r2SCAN+rVV10 gives the B$_{2}$H$_{6}$ adsorption complex on an amorphous SiO$_{2}$ surface carrying Si-CH$_{3}$ groups (4.1 groups/nm²) (adsorbed as the whole molecule, 0.69 per square nanometre) (remark: one small patch, and a learned potential made the glass) a deformation energy of the surface of 0.00 eV, an energy cost of distorting the adsorbate from its free geometry to its adsorbed geometry of 0.00 eV, an interaction energy between the deformed adsorbate and the deformed surface of -0.33 eV and a dispersion component of the adsorption energy from the nonlocal correlation functional of -0.20 eV.